Simulation summary

formula	symmetry	system	method	remark	top optical phonon [cm-1]
H6 Si1 Zn1	Imma	-	PET-OMat-S (machine-learned potential)	without LO-TO splitting	1899
phosphorus (P)	-	freestanding sheet, uniaxial strain ε$_{xx}$ = -0.8%, x ∥ shortest lattice vector	DFT-PBEsol	without LO-TO splitting	470
In2GaP2As	Imm2	-	DFT-r2SCAN	without LO-TO splitting	339
In1 N3 Sc1 Y1	P3m1	-	SevenNet-0+D3(BJ) (machine-learned potential)	without LO-TO splitting	546